| crystal | symmetry | system | method | remark | result |
|---|---|---|---|---|---|
| TiSi | Pnma, No. 62 | Ga on the Si site (GaSi), Δμ$_{i}$ ≤ 0 and vacancy E$_{f}$ ≥ 0 as the only bounds on the rich limits, no limits from other compounds | r²SCAN | not checked against measurements | heat of solution of bulk gallium at the Ti-rich limit -1.08 eV; heat of solution of bulk gallium at the Si-rich limit 0.53 eV |
| bilayer of CdI$_{2}$-type ZnBr$_{2}$ on SnSe$_{2}$ in parallel AbC BcA stacking (sites lettered from the bottom) | - | stacking written from the bottom layer up, anion sites capitalized, lattice mismatch fully accommodated by strain | HSE06 on r²SCAN+rVV10 geometries | not checked against measurements | valence band edge relative to the vacuum level above the top surface (at 0.24 of the distance from Γ to M) -6.376 eV; layer-projected weight of the valence band maximum (VBM) on layer 1 from the bottom 100 %; layer-projected weight of the valence band maximum (VBM) on layer 2 from the bottom 0.00 %; vacuum-aligned CBM at M (top-side vacuum reference) -4.967 eV; proportion of the conduction-band-edge state localised in layer 1 from the bottom 99 %; proportion of the conduction-band-edge state localised in layer 2 from the bottom 1 % |
| bare monoclinic ZrO2(-111) | - | ordered monolayer of the carboxylic acid C8H8O2 (R-COOH → RCOO* + H*, R = benzyl, H* on a surface anion), 2.25 molecules per nm², 1 per cell | rev-vdW-DF2 | this kind of calculation missed its lab check | ML thickness (top atom of uncoated substrate to top atom of film, leaving out H) 3.4 Å |
| polar Pca2₁ phase of Hf$_{0.5}$Zr$_{0.5}$O$_{2}$ with 12.5 cat.% Ti | - | lattice-matched to the polar phase's (111) plane under +2% biaxial strain, own minimum-energy orientation, cation disorder from a single Hf$_{14}$Zr$_{14}$Ti$_{4}$O$_{64}$ SQS | HSE06 on r²SCAN+rVV10 geometries | not checked against measurements | calculated E$_{g}$ (counting any defect levels) 4.7 eV |
| intermediate in the aqueous cleavage of the Si-O bond of Si(OH)2-O in the ring Si(OH)2O(SiH2O)3 (a cluster model of SiO2) by F⁻ with NH4⁺ | - | 3 further explicit waters, etchant at 1 mol/L, its parts already together, associative path; at this point: adduct | ωB97M-V/SMD//B3LYP-D4 | - | bond order (Wiberg) of the Si–O linkage to the departing fragment 0.65; IAO partial charge of the central Si 1.89 e; IAO-derived partial atomic charge on the O being displaced -1.02 e; Wiberg bond index (WBI) for the new Si-F bond 0.44 |
| CoSi2 | Fm-3m | dissolved Os, rich limits set by the pure elements or spontaneous vacancies, ignoring other compounds | r²SCAN | this method missed its lab check; this route is in doubt | equilibrium activation energy Q for diffusion via Co vacancies in the Co-rich limit, measured from its lowest-energy site 5.02 eV; Si-rich equilibrium activation enthalpy of diffusion via V_Co, with its most stable site as the zero of energy 2.92 eV |
| reaction Al(CH3CH(CH2)CH3)2(CH3O)* → Al(CH3CH(CH2)CH3)2* + CH3O* on Al-terminated D023-ZrAl3(110) | - | - | rev-vdW-DF2 | - | Al-O bond length in the transition state (breaking bond) 3.01 Å; TS imaginary mode frequency with a frozen slab (absolute value) 79 cm⁻¹; q$_{Bader}$(ads) at the TS -1.30 e; zero-point energy contribution to the forward activation barrier -0.03 eV |
| B$_{4}$C | Cm, No. 8 | Se on the C site (SeC), site 2a, first shell 6 × B at 1.74 Å on average, μ$_{i}$ = μ$_{i}$(elemental) | HSE | not checked against measurements | energy of defect formation with the Fermi level at the gap centre 5.66 eV; most stable charge state with the Fermi level at midgap 2 e; formation energy at the VBM for charge state +2 1.86 eV; formation energy at the VBM for charge state 0 5.82 eV; formation energy at the VBM for charge state -2 12.21 eV |
| reaction Al(hfac)(CH3)* → Al(CH3)* + hfac* on Al/Cu-terminated θ-CuAl2(101) | - | hfac: hexafluoroacetylacetonate | harmonic transition-state theory on r²SCAN+rVV10//rev-vdW-DF2 | the same calculation in rev-vdW-DF2 missed its lab check on barriers; the saddle has no imaginary mode on a rigid slab | log₁₀ of the forward rate constant k$_{f}$ (s⁻¹) at 200 °C -1.6; log₁₀ of the forward rate constant k$_{f}$ (s⁻¹) at 300 °C 1.1; log₁₀ of the forward rate constant k$_{f}$ (s⁻¹) at 400 °C 2.9 |
| bare Pt(111) | - | ordered monolayer of the carboxylic acid C19H38O2 (R-COOH → RCOO* + ½ H2, R = octadecyl), 3.75 molecules per nm², 1 per cell | optB88-vdW on rev-vdW-DF2 geometries | not checked against measurements; noisy by about 0.05 eV | work function of the bare surface 6.00 eV |
| wurtzite GaN | P63mc | Sc on Ga's site next to a vacancy of Ga, charge -2, spin 1/2, about C1 symmetry, nucleus: Ga with 4 N at 1.95 Å, 3.49 Å from the atom with the most spin | PBEsol on HSE06 geometries | - | C$_{Q}$(⁶⁹Ga) 1.99 MHz; net spin within the atom's Voronoi cell -0.001 electrons |
| polar orthorhombic (Pca21) HfO$_{2}$ with Y on 6.25% of the cation sites and compensating vacancies on 1.56% of the O sites | - | (111) film, biaxial strain ε = +1%, one Hf$_{30}$Y$_{2}$O$_{63}$ quasirandom cell, lowest-lying unconstrained +P to −P path found, 32 f.u. | HSE06 on r²SCAN+rVV10 geometries | not checked against measurements; the saddle is unconfirmed | transition-state energy for polarization switching, relative to the initial polar state 39.5 meV per formula unit |
| gallium zinc oxide (amorphous, 2 Ga per 1 Zn) | - | O atom (neighbours Ga at 1.81 Å (which has 4 O), Ga at 1.90 Å (3 O), Zn at 1.90 Å (4 O); 2.82 Å from the defect) at an O vacancy holding one H (charge -1; as H on metal; the missing O was bonded to 2 Ga and 1 Zn; nearest metals Ga at 1.6 Å, Zn at 1.8 Å, Ga at 3.1 Å, Zn at 3.4 Å and Ga at 3.5 Å) | r²SCAN | not checked against measurements; a learned potential made the glass; metals trap two of the electrons; without the cell's charged background, about 0.2 eV higher per unit of positive charge; with the core hole its sign may differ | initial-state O 1s binding energy relative to the average for oxygen in the defect-free film -0.55 eV; O 1s binding energy shift without final-state effects, relative to the same atom in the absence of the defect -0.68 eV |
| amorphous SiO$_{2}$ with 4.1 OH/nm² | - | band of the Si-O stretch of OH bonded to Si (mixed with the motion of the slab's own bonds; the lower in wavenumber of 2 such; 2 modes per cell) at the reacting site after the step O-H* + SiH3(NiPr2) → O-SiH3* + HNiPr2, lateral cell size 1.5 nm² | r²SCAN+rVV10 | not checked against measurements; one small patch, and a learned potential made the glass; the product may have lower forms | out-of-plane IR intensity per cell 27 km/mol |
| initially adsorbate-free Mo(110) slab with Cl added at an areal density of 7.2 nm⁻² | - | recoil ejection of Cl from the surface, 4.51 eV Cl recoil perpendicular to and away from the surface, outermost site, 3 Cl–Mo surface bonds, cell area 0.84 nm², 0 K, one run | r²SCAN molecular dynamics | the fragment may still share charge with the slab where its flight was stopped | Cl height change z(10.47 fs) − z(0) 0.51 Å; Cl height change z(22.95 fs) − z(0) 1.04 Å; Cl height change z(37.62 fs) − z(0) 1.57 Å; Cl height change z(51.96 fs) − z(0) 2.01 Å; Cl height change z(71.99 fs) − z(0) 2.54 Å; Cl height change z(94.9 fs) − z(0) 3.07 Å |
| clean (0001) surface of ruthenium | - | band of the in-plane vibration of H bonded to three Ru (the lower in wavenumber of 2 such; one mode per cell) at the reacting site before the step Me* + H* → CH4 (earlier: CH4 dissociates at a bond to H), lateral cell size 1.0 nm² | rev-vdW-DF2 | not checked against measurements | out-of-plane IR intensity per cell 0.2 km/mol |
| gas-phase dissociative electron ionization of MoCl$_{5}$(thf) with loss of Cl⁺, leaving neutral MoCl$_{4}$(thf) and 2 outgoing electrons | - | thf: tetrahydrofuran | PBE0-D3(BJ)//ωB97X-D3(BJ) | not checked against measurements | thermodynamic threshold energy at 0 K 14.80 eV |
| gaseous BBrI2 | - | name: bromodiiodoborane | binary-encounter-Bethe (BEB) theory on Hartree-Fock orbitals with an ωB97M-V threshold | this method missed its lab check | maximum total electron ionization cross section σ$_{max}$ 15.6 Å² |
| a-InGaZnO (In:Ga:Zn = 3:2:1) | - | Ga atom (bonded to 4 O; 2.74 Å from the defect) at interstitial H (charge +1; as a hydroxyl; nearest metals In at 2.6 Å, In at 2.6 Å, Ga at 2.6 Å, Ga at 2.7 Å and In at 3.0 Å) | r²SCAN | such values missed their lab check; a learned potential made the glass | ⁷¹Ga quadrupole coupling constant (C_Q) 8.8 MHz; EFG asymmetry parameter η 0.49 |
| reaction NiCp(NO)(g) + 5/2 H2(g) → Ni(s) + 5/2 C2H4(g) + NO(g) | - | - | r²SCAN+rVV10//rev-vdW-DF2 | this method missed its lab check, putting depositions too far uphill | E$_{elec}$(products) − E$_{elec}$(reactants) 0.61 eV; reaction free energy at 200 °C with each gas at 1 bar 0.46 eV; reaction free energy at 300 °C with each gas at 1 bar 0.37 eV; reaction free energy at 400 °C with each gas at 1 bar 0.28 eV |
| β-PbF2(111) | - | top Pb atom (originally bonded to 7 F) carrying 2 I (the surface has 2 F fewer), 1.35 nm² cell | r²SCAN+rVV10 | - | atomic charge of Pb from Bader analysis 1.45 e; sum of the Bader charges of the ligands -1.24 e; displacement of the Pb atom toward the vacuum -0.11 Å; shortest lead–surface bond length 2.34 Å; N$_{b}$(Pb–surface), remaining 5 |
| AlClF$_{2}$ on Al/Ru-terminated RuAl(110) | - | - | optB88-vdW//rev-vdW-DF2 | the same calculation in rev-vdW-DF2 missed its lab check on binding energies; some starts fell apart, so it may be short-lived | adsorption free energy in the harmonic approximation at 200 °C and 10 Pa -0.74 eV; adsorption free energy in the harmonic approximation at 300 °C and 10 Pa -0.49 eV; adsorption free energy in the harmonic approximation at 400 °C and 10 Pa -0.24 eV |
| pristine monoclinic HfO$_{2}$(001) | - | O atom (bonded to 2 H, and to 2 Hf of the surface; donating an H bond to O) of intact adsorbed H2O, surface coverage 0.95 nm⁻² | PBEsol ΔSCF on r²SCAN+rVV10 geometries | not checked against measurements; the surface is metastable, as it has a lower form; at best metastable, as a reacted form is lower | E$_{B}$(O 1s) − E$_{B}$(O 1s of O bonded to 2 H in gas-phase H$_{2}$O) -0.08 eV |
| hydroxylated bixbyite In2O3(111), with 3.4 bridging OH per nm² | - | reaction O-H* + SiCl4 → O-SiCl3* + HCl (first ligand exchange), 1.78 nm² cell | r²SCAN+rVV10 | - | zero-point contribution to the reaction energy, with reactants and products each at infinite separation -0.10 eV |